Computed values

Within PBE0, the (C_O + Li_i) complex in alpha-quartz SiO2 (space group P3_221, trigonal) (remark: C_O–Li_i(+1) is lower with its parts further apart) is found to have a transition level above valence band (+1/0) of 3.60 eV.
Within PBE0, the (Ga_In + F_i) complex in bixbyite In2O3 (remark: Ga_In–F_i(+1) can rearrange into a lower defect; Ga_In–F_i(+1) is lower with its parts further apart; Ga_In–F_i can rearrange into a lower defect) is found to have a transition level above valence band (+1/0) of 0.64 eV.
The point defect Se_Zn in Zn5SeS4 (space group I-4m2, tetragonal) (atomic position 4e: 0, 0, 0.2) was studied in DFT-HSE06, where its transition level above valence band (+2/+1) equals 0.31 eV, its transition level below conduction band (+2/+1) equals 2.73 eV, its transition level above valence band (+1/0) equals 0.67 eV, its transition level below conduction band (+1/0) equals 2.37 eV, its transition level above valence band (0/-1) equals 2.16 eV and its transition level below conduction band (0/-1) equals 0.89 eV.
Within r2SCAN+rVV10 with HSE06 band edges, the point defect Ni_Ta in Ag3TaS4 (space group P-43m, cubic) (remark: further charges may be stable) is found to have a transition level above valence band (+1/0) of 0.15 eV, a transition level below conduction band (+1/0) of 2.62 eV, a transition level above valence band (0/-1) of 1.03 eV, a transition level below conduction band (0/-1) of 1.75 eV, a transition level above valence band (-1/-2) of 1.94 eV and a transition level below conduction band (-1/-2) of 0.84 eV.
The point defect N_Se in Sb2Se3 (space group C2/m, monoclinic) (Wyck. 4i, x/a = 0.12, y/b = 0, z/c = 0.96) was studied in r2SCAN+rVV10 with HSE06 band edges, where its transition level above valence band (0/-1) equals 0.00 eV and its transition level below conduction band (0/-1) equals 0.83 eV.
Within DFT-HSE06, the point defect H_i in theta-Al2O3 is found to have a transition level above valence band (+1/-1) of 4.34 eV and a transition level below conduction band (+1/-1) of 2.23 eV.
Within r2SCAN with HSE06 band edges, the point defect C_N in Al3O3N (space group R-3m, rhombohedral) is found to have a transition level above valence band (+3/+1) of 0.42 eV, a transition level below conduction band (+3/+1) of 5.43 eV, a transition level above valence band (+1/0) of 1.93 eV, a transition level below conduction band (+1/0) of 3.93 eV, a transition level above valence band (0/-1) of 2.88 eV and a transition level below conduction band (0/-1) of 2.98 eV.
Within r2SCAN with HSE06 band edges, the point defect Mn_In in spinel AgIn5S8 (atomic position 16e: 0.63, 0.63, 0.63) is found to have a transition level above valence band (+1/0) of 0.73 eV and a transition level below conduction band (+1/0) of 0.22 eV.